Calculated properties

MgZn7Se8 (space group F-43m), Ca on Mg's site, an ordered alloy
functional: HSE06
distance from the Ca atom to its nearest neighbour, Se (charge 0): 2.73 Å
displacement of the Ca atom from the lattice site (charge 0): 0.02 Å